DFT results

formula  space group  case  theory  remark  substitutional energy [eV]
Ga$_2$AlB$_2$P$_5$  No. 8  substitutional Cd impurity at the Ga site ($\mathrm{Cd_{Ga}}$) (site 2 of 2), substitution level 1/10  r2SCAN  -  1.64
2H-WSe2  P63/mmc  C substituting for Se, 1 in 16  rVV10  -  2.71
C15 Laves phase TaV$_2$  -  substitutional Na impurity at the Ta site ($\mathrm{Na_{Ta}}$), substitution level 1/8  LDA  doubtful: it includes the strain energy of another functional's geometry  4.66
Cu$_2$FeSiSe$_4$  No. 42  substitutional Al impurity at the Si site ($\mathrm{Al_{Si}}$), substitution level 1/4  BEEF-vdW  doubtful: it includes the strain energy of another functional's geometry  -1.07
Al$_4$PAs$_3$  No. 115  substitutional Be impurity at the Al site ($\mathrm{Be_{Al}}$) (next to 4 As), substitution level 1/16  r2SCAN  -  1.58
Ruddlesden–Popper Sr$_3$Ti$_2$O$_7$  -  substitutional Se impurity at the O site ($\mathrm{Se_{O}}$) (site 1 of 3), substitution level 1/28  r2SCAN  -  5.51
MgRh2PtB  P4/mmm  Ga substituting for B, 1 in 8  r2SCAN  -  1.66
CoNiCuAl$_2$  No. 156  substitutional Pt impurity at the Cu site ($\mathrm{Pt_{Cu}}$), substitution level 1/6  BLYP  doubtful: it includes the strain energy of another functional's geometry  -1.03
Hf$_2$Zr$_3$S$_7$Se$_3$  -  substitutional Sn impurity at the Hf site ($\mathrm{Sn_{Hf}}$) (next to 2 S and 4 Se) in a sheet, substitution level 1/4  PET-OMat-S (machine-learned potential)  -  3.67
Sr$_2$SnO$_4$ (strontium orthostannate)  No. 138  substitutional vanadium impurity at the Sn site, substitution level 1/4  r2SCAN  -  -2.53
KNaS  No. 62  substitutional I impurity at the S site ($\mathrm{I_{S}}$), substitution level 1/8  SOGGA  -  1.38
Hf$_2$ZrTaS$_8$  No. 10  substitutional Bi impurity at the Hf site ($\mathrm{Bi_{Hf}}$) (site 1 of 2), substitution level 1/4  rev-vdW-DF2  doubtful: it includes the strain energy of another functional's geometry  5.58
Tl2Pb2Se3  P-1  Sb substituting for Pb, 1 in 8  LDA  doubtful: it includes the strain energy of another functional's geometry  0.87
Pd2Ge  P31m  Pb substituting for Ge (site 1 of 2), 1 in 9  HSE06  -  1.67
TiZrCN  No. 160  substitutional O impurity at the N site ($\mathrm{O_{N}}$), substitution level 1/7  r2SCAN  -  -2.02
Y$_2$PtNiC  No. 123  substitutional Au impurity at the Ni site ($\mathrm{Au_{Ni}}$), substitution level 1/6  MACE-MPA-0 (machine-learned potential)  -  1.32
wolframite-type MgMoO4  P2/c  Ga substituting for Mg, 1 in 4  PBEsol  -  2.87
perovskite cadmium metastannate  -  substitutional Ga impurity at the Sn site ($\mathrm{Ga_{Sn}}$), substitution level 1/8  PBEsol  -  1.68
ferroelectric LiTaO3  R3c  Ge substituting for O, 1 in 24  r2SCAN  -  9.77
Sc$_4$Ir$_7$Ge$_6$  No. 229  substitutional La impurity at the Sc site ($\mathrm{La_{Sc}}$), substitution level 1/8  rev-vdW-DF2  doubtful: it includes the strain energy of another functional's geometry  0.90
BaPd$_4$Bi$_2$  No. 136  substitutional In impurity at the Bi site ($\mathrm{In_{Bi}}$), substitution level 1/8  PBEsol  -  -0.18
orthorhombic lanthanum tantalate  -  substitutional Sb impurity at the Ta site ($\mathrm{Sb_{Ta}}$), substitution level 1/4  AM05  doubtful: it includes the strain energy of another functional's geometry  5.06
PbZrO3  Imma  Y substituting for Zr, 1 in 6  r2SCAN  -  2.45
HfNi$_2$As$_2$  No. 164  substitutional Pt impurity at the Ni site ($\mathrm{Pt_{Ni}}$), substitution level 1/12  PBEsol  -  0.32
MgZr$_3$O  No. 221  substitutional B impurity at the O site ($\mathrm{B_{O}}$), substitution level 1/8  HSE06  doubtful: it includes the strain energy of another functional's geometry  3.60
AlB2-type MgB2  P6/mmm  Ni substituting for Mg, 1 in 8  LDA  doubtful: it includes the strain energy of another functional's geometry  0.69
MgAg$_2$GeS$_4$  No. 82  substitutional P impurity at the S site ($\mathrm{P_{S}}$), substitution level 1/16  HSE06  -  2.07
Ca$_3$AsP$_2$  No. 189  substitutional Ga impurity at the As site ($\mathrm{Ga_{As}}$), substitution level 1/6  MACE-MPA-0 (machine-learned potential)  -  1.64
L21 FeCo$_2$Ga  -  substitutional Ge impurity at the Ga site ($\mathrm{Ge_{Ga}}$), substitution level 1/8  PBEsol  -  0.02
Pt$_2$Si (diplatinum silicide)  No. 139  substitutional Bi impurity at the Pt site ($\mathrm{Bi_{Pt}}$), substitution level 1/32  HSE06  -  4.61
Ca$_2$Ir$_4$ZnGe$_3$  No. 21  substitutional Sb impurity at the Ge site ($\mathrm{Sb_{Ge}}$) (5-fold site), substitution level 1/9  HSE06  -  0.64
Cs$_4$HF$_3$  No. 221  substitutional O impurity at the F site ($\mathrm{O_{F}}$), substitution level 1/12  PBEsol  -  3.97